indium gallium zinc oxide (P2/m), Re on the Ga site (Re_Ga), with its cations ordered, net spin 1 μB at charge +3 and 2 μB at charge +2
functional: hybrid DFT (HSE06)
charge-state transition level (2+/3+) referenced to the VBM: 1.17 eV
charge-state transition level (2+/3+) under the CBM: 1.85 eV

α-quartz SiO2(0001) with 9.7 geminal silanols per nm², ordered monolayer of the silanetriol C11H24O3Si (O-H* + R-Si(OH)3 → O-Si(OH)2R* + H2O, R = undec-10-enyl)
functional: r²SCAN+rVV10 on rev-vdW-DF2 geometries
remark: not checked against measurements; the silanes aren't cross-linked; a small difference, which magnifies errors; at one density or more, includes a rearrangement of the surface
differential reaction energy per molecule from 3.25 to 4.87 molecules/nm² (negative = favorable): -1.7 eV

15.8 O atoms per nm² between two hcp Ru(0001) crystals, listed from the bottom up, close-packed rows parallel
functional: DFT (PBEsol)
remark: the same calculation in r2SCAN missed its lab check; an idealized interface
minimum work of separation: 1.01 J/m2

baddeleyite-type hafnium(IV) oxide, Te on the O site (Te_O), on the O site with 4 Hf neighbours at a mean 2.20 Å, net spin 1 μB at charge +5 and 0 μB at charge +4, in a metastable form at charge +5
functional: DFT (r2SCAN)
remark: it has rearranged away from the named sites; one charge is never the lowest (negative U); an unsure charge correction
total mass-weighted distortion ΔQ (+5/+4): 3.23 amu^½ Å
largest single-atom relaxation between charge states +5 and +4: 0.18 angstrom